Simulation summary

MACE-MPA-0 (machine-learned potential) run on Sc3Zn2InO8 (space group Cm) finished: Hill shear modulus = 51.17 GPa, E_VRH = 136.8 GPa
DFT (PBE) run on ordered Si0.5Ge0.5 (space group I-4m2) finished: C33 = 129.1 GPa, C44 = 65.32 GPa
DFT (PBE) run on MnFe4Pt2Ni3 (space group Pm), +0.5% uniaxial strain along [010] finished: cell volume per atom = 13 Å3/atom
DFT (PBE) run on ordered CuGa0.5Al0.5O2 (space group C2/m), -1% biaxial strain in the (001) plane finished: a-axis lattice constant = 11.49 Å, lattice parameter b = 2.916 Å, cell parameter along the c axis = 5.147 Å, calculated density = 5.592 g cm⁻³, mean nearest-neighbor separation = 1.886 Å, shortest center-to-vertex distance in the Ga coordination polyhedron = 1.988 Å
MACE-MPA-0 (machine-learned potential) run on YInAl2O6 (space group P-3m1) finished: min. optical phonon freq. at Γ (imag. as negative) = 100.0 cm^-1
DFT (PBEsol) run on Ti2Ga3 (space group P4/m) finished: calculated energy gap = 0.0 eV
DFT (PBEsol) run on barium zinc oxysulfide (BaZnOS) (space group Cmcm) finished: calculated minimum direct energy gap = 2.379 eV
DFT (PBEsol) run on BeCd2Te3 (space group P3m1) finished: Hill shear modulus = 17.19 GPa, E_VRH = 45.74 GPa, C11 = 65.93 GPa, C12 = 30.69 GPa, C13 = 31.29 GPa